Calculated properties

Calculations on SrCa2Zn5Ga4 [#5] with DFT-r2SCAN yield a polycrystalline longitudinal sound velocity of 4.436 km s⁻¹, a S-wave velocity of the polycrystalline material of 2.579 km s⁻¹ and a Debye temperature (elastic) of 317.7 K.
Calculations on a sheet of HfTiV2Se8 [C2/m] (2 layers) with DFT-r2SCAN yield a magnetic moment of 0.2 μB per atom.
Calculations on Sn substituting for Co in D019 MoCo3 [P63/mmc] (1 in 18) with DFT-r2SCAN (remark: doubtful) yield a density of states within about 0.4 eV of the Fermi energy of 0.778 states/eV per atom, a spin polarization around the Fermi energy of 8.66 %, a total spin magnetic moment of the cell of 9.342 Bohr magnetons and a maximum site-projected spin moment of 1.182 Bohr magnetons.
With M06-SX, we obtain for Cu substituting for Si in reidite (ZrSiO4) [I41/a] (1 in 4) a calculated largest energy gap near the Fermi level of 4.339 eV, a calculated HOMO-LUMO energy gap ΔE_HL of 1.662 eV, a total spin magnetic moment of the cell of 1 Bohr magnetons and a maximum site-projected spin moment of 0.317 Bohr magnetons. When undoped ZrSiO4 (body-centred tetragonal, I41/amd) is measured, the band gap is 6.5 eV (approximate experimental value).
With DD-RSH-CAM, we obtain for Te on the Se site (Te_Se) (site 3 of 5) in HfSn4Se10 [#164] (1 out of 30) a calculated largest energy gap near the Fermi level of 1.247 eV and a calculated HOMO-LUMO energy gap ΔE_HL of 1.247 eV.
With DFT-PBEsol, we obtain for Al5As2Sb3 [R3m] a directionally averaged hole effective mass (harmonic mean) of 0.217 m0.
With DFT-r2SCAN, we obtain for Ag2Al(010) [#8] (5.8 Å slab) a vacuum work function of 4.2 eV.
With DFT-PBEsol, we obtain for V3Se4(0001) [#176] (6.6 Å slab) a vacuum work function of 4.7 eV.
Calculations on Cs6Ag3AuI2 [C2] with DFT-r2SCAN yield a V/N of 55 A^3/atom.
With HSE12s, we obtain for HfFe4Ge2(100) [#136] (3.5 Å slab) a magnetic moment of 1.7 μB per atom.
With DFT-HSE06, we obtain for MnAuZn2(100) [#119] (8.0 Å slab) a calculated bandgap of 0.0 eV.
Calculations on VRh3 [P63/mmc] with DFT-PBEsol yield a density of states within about 0.2 eV of the Fermi energy of 0.621 states/eV per atom.